Simulation summary

crystal  space group  system  functional  remark  result
zinc-blende gallium antimonide  -  missing Ga atom neighboring the H interstitial, in its lowest form at each charge  hybrid DFT (HSE06)  not checked against measurements  lowest principal value of the force dipole tensor at defect charge q = -1, Fermi level at the top of the valence band (positive when it dilates the crystal) -7.8 eV; elastic dipole P<sub>mid</sub> (intermediate eigenvalue, positive for outward expansion of the crystal), charge -1, E<sub>F</sub> = VBM -2.3 eV; largest eigenvalue of the defect force-dipole tensor at charge -1, with the Fermi level at the valence band edge (positive when the defect expands the lattice) -1.9 eV
α-aluminum oxide  -  Hf interstitial, in the lowest form on its migration path  DFT (r2SCAN)  not checked against measurements  lowest principal value of the force dipole tensor at defect charge q = +2, Fermi level at the top of the valence band (positive when it dilates the crystal) 36.2 eV; elastic dipole P<sub>mid</sub> (intermediate eigenvalue, positive for outward expansion of the crystal), charge +2, E<sub>F</sub> = VBM 36.2 eV; largest eigenvalue of the defect force-dipole tensor at charge +2, with the Fermi level at the valence band edge (positive when the defect expands the lattice) 62.2 eV
HZO  Pc  La substituting for Zr neighboring a missing O atom, an ordered alloy, in its lowest form at each charge  hybrid DFT (HSE06)  not checked against measurements  lowest principal value of the force dipole tensor at defect charge q = +1, Fermi level at the top of the valence band (positive when it dilates the crystal) 7.9 eV; elastic dipole P<sub>mid</sub> (intermediate eigenvalue, positive for outward expansion of the crystal), charge +1, E<sub>F</sub> = VBM 11.9 eV; largest eigenvalue of the defect force-dipole tensor at charge +1, with the Fermi level at the valence band edge (positive when the defect expands the lattice) 13.5 eV
zinc-blende ZnTe  -  P substituting for Te neighboring the H interstitial, in its lowest form at each charge  hybrid DFT (HSE06)  not checked against measurements  minimum principal component of the elastic dipole tensor for q = 0 (positive = expansive) -2.1 eV; second-largest principal component of the elastic dipole tensor for charge state 0 (positive if the defect expands the lattice) -2.1 eV; largest eigenvalue of the defect force-dipole tensor at charge 0 (positive when the defect expands the lattice) 0.9 eV
4H-silicon carbide  -  B substituting for Si neighboring N substituting for C, in its lowest form at each charge  DFT (r2SCAN)  not checked against measurements  minimum principal component of the elastic dipole tensor for q = 0 (positive = expansive) -14.8 eV; second-largest principal component of the elastic dipole tensor for charge state 0 (positive if the defect expands the lattice) -14.8 eV; largest eigenvalue of the defect force-dipole tensor at charge 0 (positive when the defect expands the lattice) -0.3 eV
tetragonal rutile stannic oxide  -  F substituting for O neighboring Zn substituting for Sn, in its lowest form at each charge  HSEsol  the supercell may bias an open shell's anisotropy; not checked against measurements  minimum principal component of the elastic dipole tensor for q = 0 (positive = expansive) -5.3 eV; second-largest principal component of the elastic dipole tensor for charge state 0 (positive if the defect expands the lattice) 1.2 eV; largest eigenvalue of the defect force-dipole tensor at charge 0 (positive when the defect expands the lattice) 10.9 eV
monoclinic HfO2  P21/c  Ti on Hf's site next to a vacancy of O, in its lowest form at each charge  hybrid DFT (HSE06)  the supercell may bias an open shell's anisotropy; not checked against measurements  lowest principal value of the force dipole tensor at defect charge q = +1, Fermi level at the top of the valence band (positive when it dilates the crystal) -9.3 eV; elastic dipole P<sub>mid</sub> (intermediate eigenvalue, positive for outward expansion of the crystal), charge +1, E<sub>F</sub> = VBM -2.9 eV; largest eigenvalue of the defect force-dipole tensor at charge +1, with the Fermi level at the valence band edge (positive when the defect expands the lattice) -0.9 eV
diamond-cubic germanium  -  substitutional Cd, in its lowest form at each charge  hybrid DFT (HSE06)  -  lowest principal value of the force dipole tensor at defect charge q = -1, Fermi level at the top of the valence band (positive when it dilates the crystal) 0.4 eV; elastic dipole P<sub>mid</sub> (intermediate eigenvalue, positive for outward expansion of the crystal), charge -1, E<sub>F</sub> = VBM 7.6 eV; largest eigenvalue of the defect force-dipole tensor at charge -1, with the Fermi level at the valence band edge (positive when the defect expands the lattice) 7.6 eV
wurtzite gallium(III) nitride  P6<sub>3</sub>mc  O substituting for N neighboring Sn substituting for Ga, in its lowest form at each charge  DD-r2SCAN  the pair may not be bound; not checked against measurements  lowest principal value of the force dipole tensor at defect charge q = +2, Fermi level at the top of the valence band (positive when it dilates the crystal) 5.9 eV; elastic dipole P<sub>mid</sub> (intermediate eigenvalue, positive for outward expansion of the crystal), charge +2, E<sub>F</sub> = VBM 12.5 eV; largest eigenvalue of the defect force-dipole tensor at charge +2, with the Fermi level at the valence band edge (positive when the defect expands the lattice) 13.0 eV
zinc-blende indium(III) phosphide  F-43m  Cd substituting for In neighboring a P antisite on the In site, in its lowest form at each charge  hybrid DFT (HSE06)  -  lowest principal value of the force dipole tensor at defect charge q = +1, Fermi level at the top of the valence band (positive when it dilates the crystal) -7.2 eV; elastic dipole P<sub>mid</sub> (intermediate eigenvalue, positive for outward expansion of the crystal), charge +1, E<sub>F</sub> = VBM -6.8 eV; largest eigenvalue of the defect force-dipole tensor at charge +1, with the Fermi level at the valence band edge (positive when the defect expands the lattice) -6.2 eV
rhombohedral LaAlO3  R-3c  interstitial In, in the lowest form on its migration path  DFT (PBEsol)  rough, as the host's stress is far from linear; depends on the cell's size; a rival form or path lies close; not checked against measurements  lowest principal value of the force dipole tensor at defect charge q = +1, Fermi level at the top of the valence band (positive when it dilates the crystal) 31.3 eV; elastic dipole P<sub>mid</sub> (intermediate eigenvalue, positive for outward expansion of the crystal), charge +1, E<sub>F</sub> = VBM 34.6 eV; largest eigenvalue of the defect force-dipole tensor at charge +1, with the Fermi level at the valence band edge (positive when the defect expands the lattice) 48.6 eV
rock-salt magnesia  -  Al substituting for Mg neighboring a missing Mg atom, in its lowest form at each charge  DFT (r2SCAN)  not checked against measurements  lowest principal value of the force dipole tensor at defect charge q = -1, Fermi level at the top of the valence band (positive when it dilates the crystal) -4.1 eV; elastic dipole P<sub>mid</sub> (intermediate eigenvalue, positive for outward expansion of the crystal), charge -1, E<sub>F</sub> = VBM -1.9 eV; largest eigenvalue of the defect force-dipole tensor at charge -1, with the Fermi level at the valence band edge (positive when the defect expands the lattice) -1.5 eV
cubic scandia  Ia-3  Zr substituting for Sc neighboring a missing O atom, in its lowest form at each charge  hybrid DFT (HSE06)  not checked against measurements  lowest principal value of the force dipole tensor at defect charge q = -1, Fermi level at the top of the valence band (positive when it dilates the crystal) 2.6 eV; elastic dipole P<sub>mid</sub> (intermediate eigenvalue, positive for outward expansion of the crystal), charge -1, E<sub>F</sub> = VBM 3.8 eV; largest eigenvalue of the defect force-dipole tensor at charge -1, with the Fermi level at the valence band edge (positive when the defect expands the lattice) 7.1 eV
wurtzite aluminum nitride  P6<sub>3</sub>mc  Hf substituting for Al neighboring a N self-interstitial, in its lowest form at each charge  hybrid DFT (HSE06)  not checked against measurements  minimum principal component of the elastic dipole tensor for q = 0 (positive = expansive) 12.2 eV; second-largest principal component of the elastic dipole tensor for charge state 0 (positive if the defect expands the lattice) 28.2 eV; largest eigenvalue of the defect force-dipole tensor at charge 0 (positive when the defect expands the lattice) 28.9 eV
monoclinic ZrO2  P21/c  C on O's site next to Sr on Zr's site, in its lowest form at each charge  hybrid DFT (HSE06)  not checked against measurements  lowest principal value of the force dipole tensor at defect charge q = +2, Fermi level at the top of the valence band (positive when it dilates the crystal) 11.7 eV; elastic dipole P<sub>mid</sub> (intermediate eigenvalue, positive for outward expansion of the crystal), charge +2, E<sub>F</sub> = VBM 22.0 eV; largest eigenvalue of the defect force-dipole tensor at charge +2, with the Fermi level at the valence band edge (positive when the defect expands the lattice) 26.4 eV
α-calcium fluoride  -  vanadium interstitial, in the lowest form on its migration path  hybrid DFT (HSE06)  depends on the cell's size; the supercell may bias an open shell's anisotropy; not checked against measurements  lowest principal value of the force dipole tensor at defect charge q = +2, Fermi level at the top of the valence band (positive when it dilates the crystal) 8.9 eV; elastic dipole P<sub>mid</sub> (intermediate eigenvalue, positive for outward expansion of the crystal), charge +2, E<sub>F</sub> = VBM 8.9 eV; largest eigenvalue of the defect force-dipole tensor at charge +2, with the Fermi level at the valence band edge (positive when the defect expands the lattice) 16.7 eV
α-quartz GeO2  P3121  F on O's site next to Y on Ge's site, in its lowest form at each charge  DFT (r2SCAN)  not checked against measurements  lowest principal value of the force dipole tensor at defect charge q = -2, Fermi level at the top of the valence band (positive when it dilates the crystal) 0.9 eV; elastic dipole P<sub>mid</sub> (intermediate eigenvalue, positive for outward expansion of the crystal), charge -2, E<sub>F</sub> = VBM 3.6 eV; largest eigenvalue of the defect force-dipole tensor at charge -2, with the Fermi level at the valence band edge (positive when the defect expands the lattice) 10.7 eV
β-silicon nitride  -  Mg substituting for Si neighboring P substituting for Si, in its lowest form at each charge  DFT (r2SCAN)  the supercell may bias an open shell's anisotropy; not checked against measurements  minimum principal component of the elastic dipole tensor for q = 0 (positive = expansive) 7.6 eV; second-largest principal component of the elastic dipole tensor for charge state 0 (positive if the defect expands the lattice) 10.4 eV; largest eigenvalue of the defect force-dipole tensor at charge 0 (positive when the defect expands the lattice) 12.5 eV
monoclinic gallium(III) oxide  -  Al substituting for Ga neighboring Mg substituting for Ga, in its lowest form at each charge  HSEsol  not checked against measurements  lowest principal value of the force dipole tensor at defect charge q = -1, Fermi level at the top of the valence band (positive when it dilates the crystal) -0.7 eV; elastic dipole P<sub>mid</sub> (intermediate eigenvalue, positive for outward expansion of the crystal), charge -1, E<sub>F</sub> = VBM -0.3 eV; largest eigenvalue of the defect force-dipole tensor at charge -1, with the Fermi level at the valence band edge (positive when the defect expands the lattice) 0.1 eV
zincite (zinc(II) oxide)  -  Tc substituting for Zn, in its lowest form at each charge  DD-r2SCAN  the spin is unsure; not checked against measurements  lowest principal value of the force dipole tensor at defect charge q = +2, Fermi level at the top of the valence band (positive when it dilates the crystal) 5.8 eV; elastic dipole P<sub>mid</sub> (intermediate eigenvalue, positive for outward expansion of the crystal), charge +2, E<sub>F</sub> = VBM 12.0 eV; largest eigenvalue of the defect force-dipole tensor at charge +2, with the Fermi level at the valence band edge (positive when the defect expands the lattice) 12.8 eV
hafnon (hafnium orthosilicate)  -  F substituting for O neighboring a Si antisite on the Hf site, in its lowest form at each charge  hybrid DFT (HSE06)  not checked against measurements  lowest principal value of the force dipole tensor at defect charge q = -1, Fermi level at the top of the valence band (positive when it dilates the crystal) 9.5 eV; elastic dipole P<sub>mid</sub> (intermediate eigenvalue, positive for outward expansion of the crystal), charge -1, E<sub>F</sub> = VBM 14.1 eV; largest eigenvalue of the defect force-dipole tensor at charge -1, with the Fermi level at the valence band edge (positive when the defect expands the lattice) 16.8 eV
zinc-blende gallium(III) arsenide  -  Mn interstitial, in the lowest form on its migration path  DFT (PBEsol)  a rival form or path lies close; the same calculation in r2SCAN missed its lab check  lowest principal value of the force dipole tensor at defect charge q = +1, Fermi level at the top of the valence band (positive when it dilates the crystal) 4.1 eV; elastic dipole P<sub>mid</sub> (intermediate eigenvalue, positive for outward expansion of the crystal), charge +1, E<sub>F</sub> = VBM 5.9 eV; largest eigenvalue of the defect force-dipole tensor at charge +1, with the Fermi level at the valence band edge (positive when the defect expands the lattice) 7.9 eV
diamond cubic silicon  Fd-3m  substitutional S neighboring substitutional S, in its lowest form at each charge  DFT (r2SCAN)  -  lowest principal value of the force dipole tensor at defect charge q = +1, Fermi level at the top of the valence band (positive when it dilates the crystal) -4.5 eV; elastic dipole P<sub>mid</sub> (intermediate eigenvalue, positive for outward expansion of the crystal), charge +1, E<sub>F</sub> = VBM -4.5 eV; largest eigenvalue of the defect force-dipole tensor at charge +1, with the Fermi level at the valence band edge (positive when the defect expands the lattice) 8.7 eV
zirconium orthosilicate  I4<sub>1</sub>/amd  Al substituting for Si neighboring the H interstitial, in its lowest form at each charge  hybrid DFT (HSE06)  not checked against measurements  minimum principal component of the elastic dipole tensor for q = 0 (positive = expansive) 3.7 eV; second-largest principal component of the elastic dipole tensor for charge state 0 (positive if the defect expands the lattice) 9.2 eV; largest eigenvalue of the defect force-dipole tensor at charge 0 (positive when the defect expands the lattice) 12.8 eV